compound, space group, method, result
Ag₂CaGeS₄, I222, r2SCAN meta-GGA, electron DOS mass 0.294 m0; smallest principal value of the conduction-band effective mass tensor 0.20 m0; largest principal value of the conduction-band effective mass tensor 0.50 m0; vertical energy gap from the conduction band edge to the next band up 1.16 eV; DOS effective mass m_d* for holes 0.50 m0; minimum eigenvalue of the hole effective-mass tensor 0.298 m0
BiOAt, R3̄m, r²SCAN+rVV10, electron DOS mass 1.02 m0; smallest principal value of the conduction-band effective mass tensor 0.32 m0; largest principal value of the conduction-band effective mass tensor 0.32 m0; vertical energy gap from the conduction band edge to the next band up 2.01 eV; DOS effective mass m_d* for holes 2.33 m0; minimum eigenvalue of the hole effective-mass tensor 0.64 m0
scheelite-type NaReO₄, -, r2SCAN meta-GGA, electron DOS mass 3.29 m0; smallest principal value of the conduction-band effective mass tensor 2.48 m0; largest principal value of the conduction-band effective mass tensor 5.67 m0; vertical energy gap from the conduction band edge to the next band up 0.29 eV; DOS effective mass m_d* for holes 7.61 m0; minimum eigenvalue of the hole effective-mass tensor 3.85 m0
CrSeBr, P4₂/mmc, r2SCAN meta-GGA, electron DOS mass 0.38 m0; smallest principal value of the conduction-band effective mass tensor 0.05 m0; largest principal value of the conduction-band effective mass tensor 3.26 m0; vertical energy gap from the conduction band edge to the next band up 0.27 eV; DOS effective mass m_d* for holes 1.26 m0; minimum eigenvalue of the hole effective-mass tensor 0.09 m0
Mn₄Se₃S, R3̄m, r²SCAN+rVV10, electron DOS mass 3.28 m0; smallest principal value of the conduction-band effective mass tensor 1.19 m0; largest principal value of the conduction-band effective mass tensor 2.71 m0; vertical energy gap from the conduction band edge to the next band up 0.11 eV; DOS effective mass m_d* for holes 0.82 m0; minimum eigenvalue of the hole effective-mass tensor 0.31 m0
KAg₂PS₄, I4̄2m, r²SCAN+rVV10, electron DOS mass 0.26 m0; smallest principal value of the conduction-band effective mass tensor 0.24 m0; largest principal value of the conduction-band effective mass tensor 0.34 m0; vertical energy gap from the conduction band edge to the next band up 1.86 eV; DOS effective mass m_d* for holes 0.53 m0; minimum eigenvalue of the hole effective-mass tensor 0.52 m0
ZnBeBr₄, I222, r²SCAN+rVV10, electron DOS mass 0.44 m0; smallest principal value of the conduction-band effective mass tensor 0.39 m0; largest principal value of the conduction-band effective mass tensor 0.53 m0; vertical energy gap from the conduction band edge to the next band up 1.27 eV; DOS effective mass m_d* for holes 5.78 m0; minimum eigenvalue of the hole effective-mass tensor 1.37 m0
Tl₂BaSe₂, R3̄m, r²SCAN+rVV10, electron DOS mass 1.76 m0; smallest principal value of the conduction-band effective mass tensor 0.39 m0; largest principal value of the conduction-band effective mass tensor 0.83 m0; vertical energy gap from the conduction band edge to the next band up 0.80 eV; DOS effective mass m_d* for holes 0.38 m0; minimum eigenvalue of the hole effective-mass tensor 0.39 m0
beta-HfNI, -, r²SCAN+D4, electron DOS mass 3.00 m0; smallest splitting between the lowest and next conduction bands near the conduction band minimum 1.35 eV; smallest principal value of the conduction-band effective mass tensor 0.64 m0; largest principal value of the conduction-band effective mass tensor 33.43 m0; vertical energy gap from the conduction band edge to the next band up 1.40 eV; DOS effective mass m_d* for holes 1.66 m0
InCrGeS₄, P2/m, r2SCAN meta-GGA, electron DOS mass 2.23 m0; smallest principal value of the conduction-band effective mass tensor 0.67 m0; largest principal value of the conduction-band effective mass tensor 31.06 m0; vertical energy gap from the conduction band edge to the next band up 0.50 eV; DOS effective mass m_d* for holes 0.94 m0; minimum eigenvalue of the hole effective-mass tensor 0.21 m0
AsTeI, P2₁/m, r²SCAN+D4, electron DOS mass 0.50 m0; smallest splitting between the lowest and next conduction bands near the conduction band minimum 0.71 eV; smallest principal value of the conduction-band effective mass tensor 0.20 m0; largest principal value of the conduction-band effective mass tensor 0.74 m0; vertical energy gap from the conduction band edge to the next band up 0.87 eV; DOS effective mass m_d* for holes 3.28 m0
ScAl₃C₃, P6₃/mmc, r²SCAN+rVV10, electron DOS mass 1.11 m0; smallest principal value of the conduction-band effective mass tensor 0.31 m0; largest principal value of the conduction-band effective mass tensor 0.80 m0; vertical energy gap from the conduction band edge to the next band up 0.29 eV; DOS effective mass m_d* for holes 0.55 m0; minimum eigenvalue of the hole effective-mass tensor 0.15 m0
CaY₂Te₄, P2/m, r²SCAN+rVV10, electron DOS mass 0.58 m0; smallest principal value of the conduction-band effective mass tensor 0.25 m0; largest principal value of the conduction-band effective mass tensor 2.59 m0; vertical energy gap from the conduction band edge to the next band up 1.33 eV; DOS effective mass m_d* for holes 0.76 m0; minimum eigenvalue of the hole effective-mass tensor 0.43 m0
Cd₃SnSe₅, C222, r²SCAN+rVV10, electron DOS mass 0.16 m0; smallest principal value of the conduction-band effective mass tensor 0.15 m0; largest principal value of the conduction-band effective mass tensor 0.20 m0; vertical energy gap from the conduction band edge to the next band up 1.16 eV; DOS effective mass m_d* for holes 1.64 m0; minimum eigenvalue of the hole effective-mass tensor 0.98 m0
AgAuI₂Cl₂, C2/c, r²SCAN+D4, electron DOS mass 1.87 m0; smallest splitting between the lowest and next conduction bands near the conduction band minimum 0.17 eV; smallest principal value of the conduction-band effective mass tensor 0.78 m0; largest principal value of the conduction-band effective mass tensor 4.55 m0; vertical energy gap from the conduction band edge to the next band up 0.43 eV; DOS effective mass m_d* for holes 5.63 m0
Y₂CI₂, R3̄m, r²SCAN+D4, electron DOS mass 2.14 m0; smallest splitting between the lowest and next conduction bands near the conduction band minimum 2.86 eV; smallest principal value of the conduction-band effective mass tensor 0.38 m0; largest principal value of the conduction-band effective mass tensor 7.48 m0; vertical energy gap from the conduction band edge to the next band up 3.23 eV; DOS effective mass m_d* for holes 1.66 m0